Within DFT-HSE06, BrClH4O2Zn (space group Cm) is found to have a formation energy per atom of -1.08 eV/atom. Within PET-OMAD-S (machine-learned potential), Al3Ca (space group Fm-3m) is found to have a formation energy per atom of -0.03 eV/atom. GaIn2N3 (space group P3m1) was studied in DFT-PBEsol, where its formation energy per atom equals -0.12 eV/atom. Within DFT-PBEsol, Ag2SeSnTe2 (space group Cmc2_1) is found to have a formation energy per atom of -0.10 eV/atom.